Q: What does PET-OMAD-S (machine-learned potential) give for Li4Sc2TaNbS8 [C2/m]?
A: The bulk modulus is 65 GPa.

Q: What does DFT (PBE) give for orthorhombic Y$_{2}$Al$_{3}$In$_{3}$N$_{8}$ [Cmm2, orthorhombic]?
A: The bulk modulus is 136 GPa.

Task: estimate the r²SCAN+D3(BJ) result for cubic Al$_{4}$Sb$_{3}$As [P-43m, cubic].
Answer: bulk modulus 62 GPa

Q: What does rigid-ion Morse (force field) give for MgZnGe4O10 [Amm2]?
A: The bulk modulus is 186 GPa.